DFT results

Q: What does r²SCAN give for the (10-10) surface of NiAs-type CrSe [P6_3/mmc, no. 194] (top layer Se, then 2 Cr)?
A: The surface relaxation Δz of the outer Se atoms (relative to the slab center, outward positive) is -0.01 Å.

Task: estimate the r²SCAN result for the (1 0 1) surface of InPd6Ti [P4/mmm, no. 123] (top layer a half-occupied layer of PdIn, then 2 Pd).
Answer: surface relaxation Δz of the outer Pd atoms (relative to the slab center, outward positive) -0.17 Å and surface relaxation Δz of the outer In atoms (relative to the slab center, outward positive) -0.13 Å

Task: estimate the r²SCAN result for the (0 0 1) surface of CaPdSn [Pnma, no. 62] (top layer Ca, then Pd).
Answer: surface relaxation Δz of the outer Ca atoms (relative to the slab center, outward positive) -0.15 Å

Q: What does r²SCAN give for the (10-11) surface of LiNO3 [R-3c, no. 167] (top layer a half-occupied layer of LiO2, then NO)?
A: The surface relaxation Δz of the outer Li atoms (relative to the slab center, outward positive) is -0.46 Å.

Q: What does r²SCAN give for the (2 0 -1) surface of CaF6Mg2 [C2/m, no. 12] (top layer F, then Mg)?
A: The surface relaxation Δz of the outer F atoms (relative to the slab center, outward positive) is -0.02 Å.

Q: What does r²SCAN give for the (1 0 0) surface of CoO6OsSr2 [I4/m, no. 87] (top layer a half-occupied layer of O, then a half-occupied layer of O and Sr2CoOsO2)?
A: The surface relaxation Δz of the outer O atoms (relative to the slab center, outward positive) is -0.20 Å.

Task: estimate the r²SCAN result for the (1 0 0) surface of AgBF4 [Pnma, no. 62] (top layer F, then Ag).
Answer: surface relaxation Δz of the outer F atoms (relative to the slab center, outward positive) 0.19 Å

Task: estimate the r²SCAN result for the (1 1 0) surface of H8K2N4Zn [P-1, no. 2] (top layer 2 H, then H).
Answer: surface relaxation Δz of the outer H atoms (relative to the slab center, outward positive) 0.04 Å

Q: What does r2SCAN+U give for the (100) surface of NiV2O6·4H2O [C2/c] (ending in O over VH)?
A: The surface relaxation Δz of the outer O atoms (relative to the slab center, outward positive) is 0.23 Å.

Q: What does r2SCAN+rVV10 give for the (101) surface of CsSH [I4/m] (ending in Cs over CsS2H)?
A: The surface relaxation Δz of the outer Cs atoms (relative to the slab center, outward positive) is -0.04 Å.

Q: What does r²SCAN give for the (0 0 1) surface of N3WY [P2_1/m, no. 11] (top layer N, then W)?
A: The surface relaxation Δz of the outer N atoms (relative to the slab center, outward positive) is 0.02 Å.

Task: estimate the r²SCAN result for the (100) surface of ullmannite-type IrSbSe [P213] (ending in SbSe over 2 Ir).
Answer: surface relaxation Δz of the outer Se atoms (relative to the slab center, outward positive) -0.06 Å and surface relaxation Δz of the outer Sb atoms (relative to the slab center, outward positive) 0.02 Å

Q: What does r²SCAN give for the (1 3 0) surface of O4SrY2 [Cmcm, no. 63] (top layer SrO, then 2 O)?
A: The surface relaxation Δz of the outer Sr atoms (relative to the slab center, outward positive) is -0.09 Å and the surface relaxation Δz of the outer O atoms (relative to the slab center, outward positive) is 0.02 Å.

Task: estimate the r²SCAN result for the (10-11) surface of LaNi2Rh3 [P6/mmm] (ending in half a plane of Rh over Ni).
Answer: surface relaxation Δz of the outer Rh atoms (relative to the slab center, outward positive) -0.12 Å

Task: estimate the r²SCAN result for the (1 0 0) surface of Ru2ScTa [P4/mmm, no. 123] (top layer a half-occupied layer of Ru, then ScTa).
Answer: surface relaxation Δz of the outer Ru atoms (relative to the slab center, outward positive) -0.28 Å

Q: What does r²SCAN give for the (100) surface of HfZrAu4 [P4/mmm] (ending in half a plane of ZrAu2 over HfAu2)?
A: The surface relaxation Δz of the outer Zr atoms (relative to the slab center, outward positive) is -0.44 Å and the surface relaxation Δz of the outer Au atoms (relative to the slab center, outward positive) is -0.28 Å.

Q: What does r²SCAN give for the (2 0 -1) surface of La2O5Si [C2/c, no. 15] (top layer a half-occupied layer of O, then O)?
A: The surface relaxation Δz of the outer O atoms (relative to the slab center, outward positive) is -0.48 Å.

Q: What does r²SCAN give for the (1 1 1) surface of GaPd2Zr [Fm-3m, no. 225] (top layer a half-occupied layer of Ga, then Pd)?
A: The surface relaxation Δz of the outer Ga atoms (relative to the slab center, outward positive) is -0.33 Å.

Q: What does r2SCAN+U give for the (0 1 1) surface of FFeO3Te [P2_1/c, no. 14] (top layer F, then F and TeO)?
A: The surface relaxation Δz of the outer F atoms (relative to the slab center, outward positive) is 0.47 Å.

Task: estimate the r²SCAN result for the (0001) surface of CsK2O8P2Sc [P-3m1, no. 164] (top layer a half-occupied layer of Cs, then O).
Answer: surface relaxation Δz of the outer Cs atoms (relative to the slab center, outward positive) -0.04 Å

Q: What does r2SCAN+rVV10 give for the (11-23) surface of In3Se3Te [R-3, no. 148] (top layer 2 Se, then Se)?
A: The surface relaxation Δz of the outer Se atoms (relative to the slab center, outward positive) is 0.20 Å.

Q: What does r²SCAN give for the (001) surface of CoNi3 [Pmmm] (ending in half a plane of Ni over Ni and Co)?
A: The surface relaxation Δz of the outer Ni atoms (relative to the slab center, outward positive) is -0.14 Å.

Q: What does r²SCAN give for the (1 1 0) surface of B2CsO6Ta [Pmn2_1, no. 31] (top layer BO2, then 2 O)?
A: The surface relaxation Δz of the outer B atoms (relative to the slab center, outward positive) is 0.11 Å.

Q: What does r²SCAN give for the (100) surface of TaCo4Ga3 [I4/mmm] (ending in TaCo4Ga3 over TaCo4Ga3)?
A: The surface relaxation Δz of the outer Ta atoms (relative to the slab center, outward positive) is -0.03 Å.

Q: What does r²SCAN give for the (0 0 1) surface of B4PtRh4Sr2 [Fmmm, no. 69] (top layer a half-occupied layer of Rh, then Sr)?
A: The surface relaxation Δz of the outer Rh atoms (relative to the slab center, outward positive) is -0.17 Å.

Q: What does r²SCAN give for the (11-1) surface of Zr(C2O4)(OH)2 [C2/c] (ending in H over O)?
A: The surface relaxation Δz of the outer H atoms (relative to the slab center, outward positive) is 0.04 Å.

Task: estimate the r²SCAN result for the (1 1 0) surface of Na3OPS3 [Cmc2_1, no. 36] (top layer NaS, then NaS and PO).
Answer: surface relaxation Δz of the outer Na atoms (relative to the slab center, outward positive) -0.13 Å and surface relaxation Δz of the outer S atoms (relative to the slab center, outward positive) 0.05 Å

Q: What does r²SCAN give for the (100) surface of SmAu2Al2 [P4/nmm] (ending in SmAu2Al2 over SmAu2Al2)?
A: The surface relaxation Δz of the outer Sm atoms (relative to the slab center, outward positive) is -0.19 Å, the surface relaxation Δz of the outer Au atoms (relative to the slab center, outward positive) is -0.06 Å and the surface relaxation Δz of the outer Al atoms (relative to the slab center, outward positive) is 0.10 Å.

Q: What does r2SCAN+U give for the (0 0 1) surface of NiO4S [Cmcm, no. 63] (top layer a half-occupied layer of Ni, then O)?
A: The surface relaxation Δz of the outer Ni atoms (relative to the slab center, outward positive) is -0.37 Å.

Q: What does r²SCAN give for the (1 0 0) surface of MgCu4Sn-type MgNi4Y (top layer a half-occupied layer of Y, then 2 Ni)?
A: The surface relaxation Δz of the outer Y atoms (relative to the slab center, outward positive) is -0.14 Å.

Q: What does r²SCAN give for the (1 0 1) surface of Cu2LaSi2 [I4/mmm, no. 139] (top layer a half-occupied layer of La, then Cu)?
A: The surface relaxation Δz of the outer La atoms (relative to the slab center, outward positive) is -0.20 Å.

Q: What does r2SCAN+U give for the (0 0 1) surface of Ca2MoO4 [Pbca, no. 61] (top layer O, then Ca)?
A: The surface relaxation Δz of the outer O atoms (relative to the slab center, outward positive) is -0.03 Å.